DFT results

Formula  Symmetry  Theory  Remark  Conduction-band effective mass [m₀]
Ca3Ga2Sb4 (calcium gallium antimonide)  C2/c  HSE06 hybrid DFT  -  0.33
Ba2AlNbO6  Fm-3m  DFT (PBEsol)  doubtful  0.96
Rb2SiP2  Ibam  DFT-LDA  -  0.57
AgH4MoNO4  I-4  vdW-DF-C09  -  0.79
CaInAlCl2F4  C2  DFT (PBEsol)  doubtful  1.50
Ag4C2S3O3  Pm  r2SCAN+D4  -  0.83
BaSrLa4Cd2O10  I422  r2SCAN+D3(BJ)-ATM  -  0.98
Bi2STeBr2  P3m1  rVV10  -  0.79
Fr2KLuI6 (francium potassium lutetium iodide)  Fm-3m  DFT-LDA  doubtful  0.76
Sr2MgBi2  Cmc21  EV93  -  0.08
NaInS2 (sodium indium sulfide)  P3m1  DFT-LDA  -  0.18
ordered TlBr0.6I0.4  C2/m  DFT (PBEsol)  -  0.26
Ag2Bi2O2SSe  P4mm  r2SCAN meta-GGA  -  0.23
InAl3P3Sb  P3m1  r2SCAN meta-GGA  doubtful  0.35
RbLi2YCl6 (rubidium lithium yttrium chloride)  R-3  r2SCAN meta-GGA  doubtful  2.29
ordered Ga0.8Al0.2P  R3m  optB88-vdW  -  0.33
Ga2Te2S3  C2/m  MGGAC  doubtful  0.38
Mg4ZnSe5  R3m  DFT (PBEsol)  -  0.16
Zn5SSe4  I-4m2  DFT (PBEsol)  -  0.11
OsRuFe2P8 (osmium ruthenium iron phosphide)  C2/m  DFT-LDA  doubtful: the gap is so narrow that the bands may be inverted  1.13
Ba3Sc2Cu2O5S2  I4/mmm  GAM  -  0.49
LaInS2  R-3m  vdW-DF  doubtful: the gap is so narrow that the bands may be inverted  0.27
Cd4PbS4Se  R3m  r2SCAN meta-GGA  -  0.22
NaScBi2O6 (sodium scandium bismuth oxide)  R3  DFT-LDA  -  0.50
Ga2AlP2Sb  I-4m2  HLE17  -  0.12
Cd3Zn2SeS3Te  Cm  DFT (PBEsol)  -  0.09
BeZn3SeTe2S  Pmm2  vdW-DF3-opt2  -  0.15
KBiIn2I5Cl  P1  DFT (PBEsol)  doubtful  1.25
Li2Tl2SSe3  C2  r2SCAN+D4  -  0.23
Fr2AgBiCl6 (francium silver bismuth chloride)  Fm-3m  DFT (PBEsol)  -  0.37
FrRb3I4  Cmmm  DFT (PBEsol)  -  0.32
Pb2Cd2S3Se  R-3m  LAK  -  0.24